Computed values

Mo/N-terminated β-Mo2N(001) with adsorbed Mo(HBr)(NH2)Br
functional: rev-vdW-DF2
remark: some starts fell apart, so it may be short-lived
d_N–H of the adsorbed species: 1.03 Å

Hf(NH2)I4 on Hf/N-terminated HfN(100)
functional: rev-vdW-DF2
remark: the program warned about an electronic state
d_N–H of the adsorbed species: 1.03 Å